Formula	Space group	lab value	Method	Result
Ca4NpN5	I4/m	-	r²SCAN shifted to the HSE06 gap with spin–orbit coupling	refractive index at 589 nm (across c) 2.71; refractive index at 589 nm (along c) 2.73
C16H20N2O6	P-1	-	r²SCAN+rVV10 shifted to the HSE06 gap	refractive index at 589 nm (at 19° from b) 1.53; refractive index at 589 nm (at 29° from c) 1.78; refractive index at 589 nm (at 44° from a) 1.98
Ba7Sc7F34 (barium scandium fluoride)	C2/m	-	r²SCAN shifted to the HSE06 gap	refractive index at 589 nm (along b) 1.38; refractive index at 589 nm (at 31° from c) 1.48; refractive index at 589 nm (at 19° from a) 1.54
Cu3PSe3S	Cm	-	r²SCAN shifted to the HSE06 gap	refractive index at 589 nm (at 15° from a) 3.33; refractive index at 589 nm (along b) 3.51; refractive index at 589 nm (at 21° from c) 4.00
CaAl2Si3O10·2H2O	Cc	CaSi3Al2O10(H2O)2 (metascolecite): refractive index 1.523 (at 589 nm, mean index, partly dehydrated scolecite)	r²SCAN shifted to the HSE06 gap	refractive index at 589 nm (along b) 1.49; refractive index at 589 nm (at 12° from a) 1.49; refractive index at 589 nm (at 32° from c) 1.51
Ba2Pd(PO4)2	C2/m	-	r²SCAN shifted to the HSE06 gap	refractive index at 589 nm (at 14° from c) 1.66; refractive index at 589 nm (along b) 1.75; refractive index at 589 nm (at 29° from a) 1.76
C12H10Br2O6	P21/c	-	r²SCAN+rVV10 shifted to the HSE06 gap	refractive index at 589 nm (along a) 1.68; refractive index at 589 nm (along b) 1.70; refractive index at 589 nm (perpendicular to the ab plane) 2.13
RbK2CrO4	Fmm2	-	r²SCAN+U shifted to the HSE06 gap	refractive index at 589 nm (along a) 1.73; refractive index at 589 nm (along b) 1.77; refractive index at 589 nm (along c) 1.74
Na3Fe2S4	Pnma	-	r²SCAN shifted to the HSE06 gap	refractive index at 589 nm (along a) 2.25; refractive index at 589 nm (along b) 2.66; refractive index at 589 nm (along c) 2.23
RbNp2F11 (rubidium neptunium fluoride)	Ibam	-	r²SCAN shifted to the HSE06 gap	refractive index at 589 nm (along a) 1.46; refractive index at 589 nm (along b) 1.49; refractive index at 589 nm (along c) 1.51
LiBa3Pu2O9 (lithium barium plutonium oxide)	Cm	-	r²SCAN shifted to the HSE06 gap	refractive index at 589 nm (at 18° from a) 2.16; refractive index at 589 nm (along b) 2.16; refractive index at 589 nm (at 18° from c) 2.21
TlIF6	R-3m	-	r²SCAN shifted to the HSE06 gap with spin–orbit coupling	refractive index at 589 nm (across c) 1.84; refractive index at 589 nm (along c) 1.83
CsAgCl2 (cesium silver chloride)	Cmcm	-	r²SCAN+rVV10 shifted to the HSE06 gap	refractive index at 589 nm (along a) 1.81; refractive index at 589 nm (along b) 1.83; refractive index at 589 nm (along c) 1.82
KPb2NpCl8 (potassium lead neptunium chloride)	P2/m	-	r²SCAN+rVV10 shifted to the HSE06 gap	refractive index at 589 nm (at 19° from c) 1.84; refractive index at 589 nm (along b) 1.90; refractive index at 589 nm (at 19° from a) 1.92
Lu2MgWO6 (lutetium magnesium tungsten oxide)	P1	-	r²SCAN+U shifted to the HSE06 gap	refractive index at 589 nm (at 14° from b) 2.09; refractive index at 589 nm (at 16° from a) 2.19; refractive index at 589 nm (nearly perpendicular to the ab plane) 2.20
SrLa2ZnO5	I4/mcm	-	r²SCAN shifted to the HSE06 gap	refractive index at 589 nm (across c) 2.06; refractive index at 589 nm (along c) 2.03
C16H7CuN9	P-1	-	r²SCAN+rVV10 shifted to the HSE06 gap	refractive index at 589 nm (at 34° from a) 1.62; refractive index at 589 nm (at 54° from c) 1.95; refractive index at 589 nm (at 14° from b) 2.02
CdSbAt	P21/m	-	r²SCAN+rVV10 shifted to the HSE06 gap	refractive index at 589 nm (perpendicular to the ab plane) 3.16; refractive index at 589 nm (along a) 3.30; refractive index at 589 nm (along b) 3.44
PbH4Se	Cmcm	-	r²SCAN shifted to the HSE06 gap with spin–orbit coupling	refractive index at 589 nm (along a) 4.30; refractive index at 589 nm (along b) 2.32; refractive index at 589 nm (along c) 2.77
LiHgBr3	Cmc21	-	r²SCAN+rVV10 shifted to the HSE06 gap	refractive index at 589 nm (along a) 2.06; refractive index at 589 nm (along b) 2.08; refractive index at 589 nm (along c) 2.25
C12H16Cd5Cl2N28O2	P-1	-	r²SCAN+rVV10 shifted to the HSE06 gap	refractive index at 589 nm (at 29° from c) 1.68; refractive index at 589 nm (at 49° from a) 1.70; refractive index at 589 nm (at 11° from b) 1.94
Na4CeTb3S8 (sodium cerium terbium sulfide)	R-3m	-	r²SCAN shifted to the HSE06 gap	refractive index at 589 nm (across c) 2.16; refractive index at 589 nm (along c) 2.04
(H3O)Br·H2O	P21/c	-	r²SCAN+rVV10 shifted to the HSE06 gap	refractive index at 589 nm (along a) 1.63; refractive index at 589 nm (along b) 1.64; refractive index at 589 nm (perpendicular to the ab plane) 1.65
Zn3SbI3	Pm	-	r²SCAN+rVV10 shifted to the HSE06 gap	refractive index at 589 nm (nearly perpendicular to the bc plane) 2.60; refractive index at 589 nm (at 3° from c) 2.63; refractive index at 589 nm (along b) 2.66